First-principles data

Formula & Space group & System & experiment & Theory & Remark & Result \\
\hline
Ga$_4$BP$_4$Sb & R3m & at 3 GPa & - & HSE12 & - & density of states within about 0.2 eV of the Fermi level 0.027 states/eV per atom \\
RbCoF$_6$ & R-3m & - & - & HSEsol & - & largest spin moment on one atom 1.663 μB \\
CGe$_4$Si & P3m1 & - & - & PBEsol & - & volume 18.6 Å³/atom \\
Ta$_2$Mn$_3$Si & R-3m & - & - & r²SCAN+rVV10 & - & density of states within about 0.2 eV of the Fermi level 0.737 states/eV per atom; spin polarisation near the Fermi level 20.05 %; largest spin moment on one atom 1.701 μB \\
o-hafnium oxide & Pca2$_1$ & at 10 GPa & HfO2 (monoclinic, P21/c) at ambient pressure: thermal conductivity 1.14 W/(m K) & PET-OMAD-S+D3(BJ) (machine-learned potential) & - & mean lattice thermal conductivity at 300 K 15.32 W/(m K); mean lattice thermal conductivity at 300 K with a single isotope of each element 15.39 W/(m K) \\
ordered Ti$_{0.25}$Zr$_{0.75}$O$_2$ & I-42m & - & - & r²SCANh & - & calculated smallest direct gap 4.907 eV \\
VNi & P2/m & - & - & SevenNet-l3i5 (machine-learned potential) & doubtful: the cells may differ in a second way, such as a distortion that only some of them made, so their differences needn't come from the stated change & highest zone-centre vibration of the computed cell 272.2 cm⁻¹ \\
La$_2$YGe & P4/mmm & - & - & HSE06 & - & density of states within about 0.2 eV of the Fermi level 0.839 states/eV per atom; mean Fermi velocity 4.113 10⁵ m/s; shear modulus (Hill average) 29.85 GPa; Young's modulus (Hill average) 73.93 GPa; elastic constant C11 82.67 GPa; elastic constant C12 21.09 GPa \\
Pb$_2$ZnS$_3$ & C2/m & - & - & SevenNet-l3i5 (machine-learned potential) & - & formation energy -0.50 eV/atom \\
CsAgTe & P-6m2 & - & - & LDA & - & formation energy -0.64 eV/atom \\
Zr2VC3 & I4/mmm & - & - & MS0 & - & volume 11.8 Å³/atom \\
Ca$_4$BiTe$_2$Cl & I4/mmm & - & - & PET-OMAD-S (machine-learned potential) & without LO-TO splitting & highest zone-center phonon 187 cm-1 \\
O1-nickel dioxide & - & +1.6% axial strain in the [1-100] direction & - & SevenNet-0+D3(BJ) (machine-learned potential) & without LO-TO splitting & highest zone-center phonon 523 cm-1 \\
LiCuInAlTe$_3$S & P1 & - & - & PET-OMAD-S+D3(BJ) (machine-learned potential) & - & transverse speed of sound in a polycrystal 1.821 km/s; elastic Debye temperature 206.5 K \\
Hf2PbGeO8 & Cmm2 & on the lattice of Hf2SnGeO8 & - & HSE03 & - & calculated band gap 3.04 eV \\
Pb$_2$SnS$_3$ & Immm & +1.5% equibiaxial strain in (010) & - & HSE12s & - & calculated smallest direct gap 0.373 eV; energy relative to the unstrained cell 5.247 meV/atom; mean in-plane stress, positive in tension 2.081 GPa \\